First-principles data

[vdW-DF3-opt1] cubic YScIrZn (F-43m, No. 216), (110) surface plane, thickness t = 7.1 Å: electronic DOS in a window of about ±0.2 eV centered on the Fermi energy = 0.786 states/eV per atom
[LDA] MnAl, (100) film, about 8 Å thick, orientation given in the ordered crystal's axes, with tin in place of the outermost aluminum: electronic DOS in a window of about ±0.2 eV centered on the Fermi energy = 0.776 states/eV per atom, DOS spin polarization near EF = -2.27 %, max. atomic spin moment ms = 2.365 μB
[optB88-vdW] BaSr2Zn, (110) film, about 8 Å thick (on the ordered crystal's own axes), with La for the outermost Ba: electronic DOS in a window of about ±0.2 eV centered on the Fermi energy = 1.175 states/eV per atom
[r²SCAN+rVV10] rhombohedral Co4NiCu2 (R3m, No. 160), (11-20) surface plane, thickness t = 3.7 Å: electronic DOS in a window of about ±0.2 eV centered on the Fermi energy = 0.614 states/eV per atom, max. atomic spin moment ms = 2.135 μB
[HSE06] MgAuIn, (110) film, ~9 Å thick, outermost Au replaced by Ag: electronic DOS in a window of about ±0.2 eV centered on the Fermi energy = 0.345 states/eV per atom
[HSE06] HfIrSn (F-43m), (110) surface, 8.9 Å film: electronic DOS in a window of about ±0.2 eV centered on the Fermi energy = 0.602 states/eV per atom
[PBEsol] InBi (Pmmn): electronic DOS in a window of about ±0.2 eV centered on the Fermi energy = 0.486 states/eV per atom, average band velocity magnitude at EF = 9.798 10⁵ m/s
[r²SCAN] monoclinic Sr2Pd2Ga (C2/c, No. 15), (100) surface plane, thickness t = 9.8 Å: electronic DOS in a window of about ±0.2 eV centered on the Fermi energy = 0.496 states/eV per atom
[HSE12s] tetragonal Sr2Ag (I4/mcm, No. 140), (101) surface plane, thickness t = 10.5 Å: electronic DOS in a window of about ±0.2 eV centered on the Fermi energy = 0.801 states/eV per atom
[HSE06] rhombohedral CaYSeS (R3m, No. 160), (11-20) surface plane, thickness t = 9.9 Å: electronic DOS in a window of about ±0.2 eV centered on the Fermi energy = 0.449 states/eV per atom
[r²SCAN+SOC] rhombohedral V6Mo (R-3, No. 148), (11-20) surface plane, thickness t = 11.1 Å: electronic DOS in a window of about ±0.2 eV centered on the Fermi energy = 1.435 states/eV per atom
[PBEsol] TiAu2Zn2 (Cmcm), (001) surface, 8.6 Å film: electronic DOS in a window of about ±0.2 eV centered on the Fermi energy = 0.628 states/eV per atom